- amorphous In-Ga-O with In:Ga = 1:1, O atom (bonded to 2 In and 2 Ga; 3.81 Å from the defect) at interstitial H (charge -1; as H on metal; nearest metals Ga at 1.6 Å, In at 2.0 Å, Ga at 2.7 Å, In at 2.7 Å and Ga at 3.3 Å): LAK on r2SCAN geometries (remark: such values missed their lab check; a learned potential made the glass; usually not the lowest form at this charge) ¹⁷O NMR quadrupolar coupling parameter C_Q 3.33 MHz
- amorphous indium gallium zinc oxide with an atomic ratio of In:Ga:Zn = 3:2:1, O atom (bonded to 1 In, 1 Ga and 1 Zn; 1.67 Å from the defect) at interstitial H (charge +1; as a hydroxyl; nearest metals Ga at 2.2 Å, Ga at 2.4 Å, Zn at 2.5 Å, In at 3.0 Å and In at 3.0 Å): HSE06 on r2SCAN geometries (remark: such values missed their lab check; a learned potential made the glass) ¹⁷O NMR quadrupolar coupling parameter C_Q -3.73 MHz
- amorphous Ga-Zn-O with Ga:Zn = 1:1, O atom (bonded to 3 Ga and 1 Zn; to 2 Ga and 1 Zn without the defect; 2.92 Å from the defect) at an O vacancy (charge +2; the missing O was bonded to 2 Ga and 1 Zn; nearest metals Zn at 2.0 Å, Ga at 2.2 Å, Ga at 2.9 Å, Zn at 3.3 Å and Ga at 3.5 Å): LAK on r2SCAN geometries (remark: such values missed their lab check; a learned potential made the glass) ¹⁷O NMR quadrupolar coupling parameter C_Q 2.38 MHz
- amorphous indium gallium zinc oxide with an atomic ratio of In:Ga:Zn = 4:1:1, O atom (bonded to 2 In and 1 Ga; 3.11 Å from the defect) (the higher in coupling of 2 such) at an O vacancy (charge +2; the missing O was bonded to 3 In; nearest metals In at 2.3 Å, In at 2.5 Å, In at 2.8 Å, In at 3.0 Å and In at 3.1 Å): LAK on r2SCAN geometries (remark: such values missed their lab check; a learned potential made the glass) ¹⁷O NMR quadrupolar coupling parameter C_Q 5.30 MHz
- amorphous In-Ga-O with In:Ga = 3:1, O atom (bonded to 4 In at 2.15 to 2.29 Å), defect-free, melt-quenched sample 6: LAK on r2SCAN geometries (remark: such values missed their lab check; a learned potential made the glass) ¹⁷O NMR quadrupolar coupling parameter C_Q 2.19 MHz
- amorphous Ga-Zn-O with Ga:Zn = 1:5, O atom (bonded to 4 Zn; 3.87 Å from the defect) at interstitial H (charge +1; as a hydroxyl; nearest metals Zn at 2.5 Å, Ga at 2.5 Å, Zn at 2.5 Å, Zn at 2.6 Å and Zn at 2.7 Å): HSE06 on r2SCAN geometries (remark: such values missed their lab check; a learned potential made the glass) ¹⁷O NMR quadrupolar coupling parameter C_Q -2.04 MHz
- amorphous In-Zn oxide (In:Zn = 2:1), O atom (bonded to 3 In and 1 Zn; 3.01 Å from the defect) at interstitial H (charge -1; as a hydroxyl; nearest metals In at 2.2 Å, In at 2.5 Å, Zn at 2.5 Å, In at 2.9 Å and Zn at 3.2 Å): LAK on r2SCAN geometries (remark: such values missed their lab check; a learned potential made the glass; it may ionize in a larger cell; metals trap two of the electrons, and in HSE06 such forms are almost never as stable as charge +1) ¹⁷O NMR quadrupolar coupling parameter C_Q 1.58 MHz
- Ga2O3 in the amorphous state, O atom (bonded to 3 Ga; 2.51 Å from the defect) at interstitial H (charge -1; as H on metal; nearest metals Ga at 1.6 Å, Ga at 1.8 Å, Ga at 2.8 Å, Ga at 2.9 Å and Ga at 3.0 Å): r2SCAN (remark: such values missed their lab check; a learned potential made the glass; usually not the lowest form at this charge) ¹⁷O NMR quadrupolar coupling parameter C_Q 5.95 MHz, EFG tensor asymmetry 0.23
- amorphous In-Ga oxide (In:Ga = 2:1), O atom (bonded to 3 In; 3.12 Å from the defect) at an O vacancy (charge +2; the missing O was bonded to 2 In and 1 Ga; nearest metals Ga at 2.6 Å, In at 2.6 Å, In at 2.8 Å, In at 3.2 Å and In at 3.4 Å): r2SCAN (remark: such values missed their lab check; a learned potential made the glass; includes a lasting rearrangement of the glass) ¹⁷O NMR quadrupolar coupling parameter C_Q 5.86 MHz, EFG tensor asymmetry 0.07
- amorphous indium gallium zinc oxide with an atomic ratio of In:Ga:Zn = 5:1:6, O atom (bonded to 3 In; 2.86 Å from the defect) at an O vacancy (charge +2; the missing O was bonded to 3 In and 1 Ga; nearest metals In at 2.4 Å, In at 2.5 Å, Ga at 2.6 Å, In at 2.8 Å and Zn at 3.4 Å): LAK on r2SCAN geometries (remark: such values missed their lab check; a learned potential made the glass) ¹⁷O NMR quadrupolar coupling parameter C_Q 4.86 MHz
- amorphous Ga-Zn-O with Ga:Zn = 2:1, O atom (bonded to 2 Ga and 1 Zn; 3.20 Å from the defect) at interstitial H (charge +1; as a hydroxyl; nearest metals Ga at 2.3 Å, Ga at 2.4 Å, Ga at 2.6 Å, Zn at 2.6 Å and Zn at 3.0 Å): LAK on r2SCAN geometries (remark: such values missed their lab check; a learned potential made the glass) ¹⁷O NMR quadrupolar coupling parameter C_Q 4.84 MHz
- amorphous indium gallium zinc oxide with an atomic ratio of In:Ga:Zn = 1:3:6, O atom (bonded to 1 Ga and 2 Zn at 1.84 to 1.94 Å), defect-free, melt-quenched sample 6: LAK on r2SCAN geometries (remark: such values missed their lab check; a learned potential made the glass) ¹⁷O NMR quadrupolar coupling parameter C_Q 4.71 MHz
- amorphous indium gallium zinc oxide with an atomic ratio of In:Ga:Zn = 2:1:2, O atom (bonded to 2 Ga and 1 Zn; 3.81 Å from the defect) at an O vacancy holding one H (charge +1; as H on metal; the missing O was bonded to 2 In and 1 Zn; nearest metals In at 2.1 Å, Zn at 2.5 Å, Zn at 2.6 Å, In at 2.7 Å and Zn at 3.2 Å): LAK on r2SCAN geometries (remark: such values missed their lab check; a learned potential made the glass; the sign means little, as η is near 1) ¹⁷O NMR quadrupolar coupling parameter C_Q 4.62 MHz
- amorphous In-Zn-O with In:Zn = 1:3, O atom (bonded to 4 Zn; 3.46 Å from the defect) at an O vacancy holding one H (charge +1; as H on metal; the missing O was bonded to 4 Zn; nearest metals Zn at 1.9 Å, Zn at 2.0 Å, Zn at 2.1 Å, Zn at 2.7 Å and Zn at 3.4 Å): LAK on r2SCAN geometries (remark: such values missed their lab check; a learned potential made the glass) ¹⁷O NMR quadrupolar coupling parameter C_Q -1.75 MHz
- amorphous indium gallium zinc oxide with an atomic ratio of In:Ga:Zn = 1:1:2, O atom (bonded to 1 In, 1 Ga and 1 Zn; 3.90 Å from the defect) at interstitial H (charge -1; as H on metal; nearest metals Zn at 1.8 Å, Zn at 1.8 Å, Zn at 2.5 Å, Zn at 2.7 Å and In at 3.0 Å): HSE06 on r2SCAN geometries (remark: such values missed their lab check; a learned potential made the glass; usually not the lowest form at this charge) ¹⁷O NMR quadrupolar coupling parameter C_Q 3.90 MHz
- amorphous In-Ga-O with In:Ga = 1:2, O atom (bonded to 3 Ga; 3.79 Å from the defect) at interstitial H (charge -1; as H on metal; nearest metals Ga at 1.8 Å, In at 2.0 Å, In at 2.1 Å, Ga at 3.0 Å and Ga at 3.6 Å): LAK on r2SCAN geometries (remark: such values missed their lab check; a learned potential made the glass; usually not the lowest form at this charge) ¹⁷O NMR quadrupolar coupling parameter C_Q 4.54 MHz
- amorphous indium gallium zinc oxide with an atomic ratio of In:Ga:Zn = 3:1:1, O atom (bonded to 1 In, 1 Ga and 1 Zn; 3.70 Å from the defect) at an O vacancy with one H 2.9 Å away (charge -1; as H on metal; the missing O was bonded to 2 In, 1 Ga and 1 Zn; the metals nearest to the vacant site are Ga at 1.4 Å, In at 2.0 Å, In at 2.2 Å, Zn at 2.4 Å and Ga at 3.2 Å): r2SCAN (remark: such values missed their lab check; a learned potential made the glass; the structure isn't a minimum in HSE06; it may ionize in a larger cell; metals trap two of the electrons, and in HSE06 such forms are almost never as stable as charge +1) ¹⁷O NMR quadrupolar coupling parameter C_Q 5.36 MHz, EFG tensor asymmetry 0.42
- amorphous Ga-Zn oxide (Ga:Zn = 5:1), O atom (bonded to 3 Ga; 2.82 Å from the defect) at interstitial H (charge -1; as a hydroxyl; nearest metals Ga at 2.3 Å, Ga at 2.5 Å, Ga at 2.6 Å, Zn at 2.7 Å and Ga at 2.9 Å): r2SCAN (remark: such values missed their lab check; a learned potential made the glass; metals trap two of the electrons) ¹⁷O NMR quadrupolar coupling parameter C_Q 4.63 MHz, EFG tensor asymmetry 0.28
- amorphous InGaZnO4 of low density (5.24 g/cm³), O atom (neighbours Zn at 1.92 Å (which has 4 O), In at 2.07 Å (4 O), In at 2.12 Å (4 O); 1.87 Å from the defect) at an O vacancy (charge +2; the missing O was bonded to 1 In, 1 Ga and 1 Zn; nearest metals Zn at 1.8 Å, In at 2.3 Å, Ga at 2.5 Å, Ga at 3.5 Å and In at 4.0 Å): LAK on r2SCAN geometries (remark: such values missed their lab check; a learned potential made the glass; includes a lasting rearrangement of the glass) ¹⁷O NMR quadrupolar coupling parameter C_Q 5.85 MHz, EFG tensor asymmetry 0.09
- amorphous In-Zn-O with In:Zn = 1:2, O atom (bonded to 1 In and 2 Zn at 1.90 to 2.07 Å), defect-free, melt-quenched sample 6: LAK on r2SCAN geometries (remark: such values missed their lab check; a learned potential made the glass) ¹⁷O NMR quadrupolar coupling parameter C_Q 4.99 MHz
- amorphous indium gallium zinc oxide with an atomic ratio of In:Ga:Zn = 2:3:1, O atom (bonded to 2 In, 1 Ga and 1 Zn; 3.55 Å from the defect) at an O vacancy (charge +2; the missing O was bonded to 2 In, 1 Ga and 1 Zn; nearest metals In at 2.0 Å, Zn at 2.0 Å, In at 2.4 Å, Ga at 2.6 Å and Ga at 3.6 Å): r2SCAN (remark: such values missed their lab check; a learned potential made the glass) ¹⁷O NMR quadrupolar coupling parameter C_Q 3.07 MHz, EFG tensor asymmetry 0.70
- amorphous In-Zn oxide (In:Zn = 1:1), O atom (bonded to 2 In and 2 Zn; 3.41 Å from the defect) at an O vacancy holding one H (charge -1; as H on metal; the missing O was bonded to 1 In and 2 Zn; nearest metals Zn at 1.7 Å, Zn at 1.9 Å, In at 2.1 Å, Zn at 3.3 Å and Zn at 3.5 Å): HSE06 on r2SCAN geometries (remark: such values missed their lab check; a learned potential made the glass; it may ionize in a larger cell; metals trap two of the electrons, and in HSE06 such forms are almost never as stable as charge +1) ¹⁷O NMR quadrupolar coupling parameter C_Q -1.06 MHz
- amorphous In-Zn-O with In:Zn = 1:5, O atom (of a hydroxyl; neighbours Zn at 1.99 Å (which has 4 O), Zn at 2.15 Å (4 O), Zn at 2.18 Å (5 O); H at 0.997 Å; 1.0 Å from the defect) at interstitial H (charge +1; as a hydroxyl; nearest metals Zn at 2.2 Å, Zn at 2.4 Å, Zn at 2.6 Å, Zn at 2.7 Å and In at 2.8 Å): r2SCAN (remark: such values missed their lab check; a learned potential made the glass) ¹⁷O NMR quadrupolar coupling parameter C_Q -3.68 MHz, EFG tensor asymmetry 0.31
- amorphous indium gallium zinc oxide with an atomic ratio of In:Ga:Zn = 2:1:3, O atom (bonded to 1 In, 1 Ga and 2 Zn; 2.73 Å from the defect) at an O vacancy (charge 0; the missing O was bonded to 2 In and 1 Zn; nearest metals In at 2.0 Å, Zn at 2.3 Å, In at 2.6 Å, Zn at 2.6 Å and In at 3.0 Å): r2SCAN (remark: such values missed their lab check; a learned potential made the glass; it may ionize in a larger cell) ¹⁷O NMR quadrupolar coupling parameter C_Q -2.20 MHz, EFG tensor asymmetry 0.40
- amorphous Ga-Zn-O with Ga:Zn = 1:2, O atom (neighbours Ga at 1.94 Å (which has 4 O), Zn at 1.99 Å (4 O), Zn at 2.04 Å (3 O), Ga at 2.10 Å (5 O); 2.61 Å from the defect) at interstitial H (charge -1; as H on metal; nearest metals Zn at 1.6 Å, Zn at 1.7 Å, Ga at 2.5 Å, Zn at 2.9 Å and Zn at 2.9 Å): LAK on r2SCAN geometries (remark: such values missed their lab check; a learned potential made the glass; usually not the lowest form at this charge; includes a lasting rearrangement of the glass) ¹⁷O NMR quadrupolar coupling parameter C_Q -2.29 MHz, EFG tensor asymmetry 0.31
- amorphous indium gallium zinc oxide with an atomic ratio of In:Ga:Zn = 1:4:1, O atom (bonded to 1 In, 2 Ga and 1 Zn; 3.36 Å from the defect) at interstitial H (charge -1; as H on metal; nearest metals Ga at 1.8 Å, In at 1.9 Å, Ga at 2.8 Å, Ga at 3.0 Å and Zn at 3.2 Å): r2SCAN (remark: such values missed their lab check; a learned potential made the glass; usually not the lowest form at this charge) ¹⁷O NMR quadrupolar coupling parameter C_Q -3.47 MHz, EFG tensor asymmetry 0.85
- amorphous In-Zn-O with In:Zn = 5:1, O atom (bonded to 4 In; 2.79 Å from the defect) at an O vacancy holding two H (charge 0; as two H on metals; the missing O was bonded to 2 In and 1 Zn; nearest metals Zn at 1.9 Å, In at 2.2 Å, In at 2.4 Å, Zn at 3.2 Å and In at 3.4 Å): r2SCAN (remark: such values missed their lab check; a learned potential made the glass; the structure isn't a minimum in HSE06) ¹⁷O NMR quadrupolar coupling parameter C_Q 2.22 MHz, EFG tensor asymmetry 0.61
- amorphous indium gallium zinc oxide with an atomic ratio of In:Ga:Zn = 2:1:1, O atom (bonded to 1 In, 1 Ga and 2 Zn; 3.82 Å from the defect) at an O vacancy holding one H (charge -1; as H on metal; the missing O was bonded to 1 In, 1 Ga and 1 Zn; nearest metals Zn at 1.5 Å, Ga at 1.8 Å, In at 2.0 Å, Ga at 2.7 Å and Zn at 3.5 Å): LAK on r2SCAN geometries (remark: such values missed their lab check; a learned potential made the glass; the structure isn't a minimum in HSE06; it may ionize in a larger cell; metals trap two of the electrons, and in HSE06 such forms are almost never as stable as charge +1) ¹⁷O NMR quadrupolar coupling parameter C_Q 3.84 MHz
- amorphous indium gallium zinc oxide with an atomic ratio of In:Ga:Zn = 4:2:3, O atom (bonded to 2 In and 2 Zn; 2.70 Å from the defect) at an O vacancy holding one H (charge -1; as H on metal; the missing O was bonded to 2 In and 2 Zn; nearest metals In at 1.7 Å, In at 2.1 Å, Zn at 2.3 Å, Zn at 2.3 Å and In at 3.2 Å): HSE06 on r2SCAN geometries (remark: such values missed their lab check; a learned potential made the glass; metals trap two of the electrons, and in HSE06 such forms are almost never as stable as charge +1) ¹⁷O NMR quadrupolar coupling parameter C_Q 2.84 MHz
- amorphous indium gallium zinc oxide with an atomic ratio of In:Ga:Zn = 1:1:4, O atom (bonded to 1 In and 3 Zn; 3.78 Å from the defect) at interstitial H (charge -1; as a hydroxyl; nearest metals Zn at 2.5 Å, Zn at 2.5 Å, Zn at 2.5 Å, Zn at 2.8 Å and Ga at 3.2 Å): HSE06 on r2SCAN geometries (remark: such values missed their lab check; a learned potential made the glass; it may ionize in a larger cell; metals trap two of the electrons, and in HSE06 such forms are almost never as stable as charge +1) ¹⁷O NMR quadrupolar coupling parameter C_Q 1.78 MHz
- In2O3 in the amorphous state, O atom (neighbours In at 2.13 Å (which has 5 O), In at 2.15 Å (6 O), In at 2.25 Å (5 O), In at 2.35 Å (6 O); 2.44 Å from the defect) at an O vacancy holding one H (charge +1; as H on metal; the missing O was bonded to 4 In; nearest metals In at 2.3 Å, In at 2.4 Å, In at 2.5 Å, In at 2.6 Å and In at 3.5 Å): HSE06 on r2SCAN geometries (remark: such values missed their lab check; a learned potential made the glass) ¹⁷O NMR quadrupolar coupling parameter C_Q 2.81 MHz, EFG tensor asymmetry 0.53
- amorphous indium gallium zinc oxide with an atomic ratio of In:Ga:Zn = 1:3:2, O atom (bonded to 2 Ga and 2 Zn at 1.86 to 2.18 Å), defect-free, melt-quenched sample 6: LAK on r2SCAN geometries (remark: such values missed their lab check; a learned potential made the glass) ¹⁷O NMR quadrupolar coupling parameter C_Q -2.70 MHz